SiH3N(CH3)2 on Mo(110)
functional: detailed balance with unit sticking on rev-vdW-DF2
remark: this method missed its lab check on binding energies; some starts fell apart, so it may be short-lived
log10(k_d/s⁻¹) for desorption at 200 °C: -12.8
log10(k_d/s⁻¹) for desorption at 300 °C: -7.3
log10(k_d/s⁻¹) for desorption at 400 °C: -3.5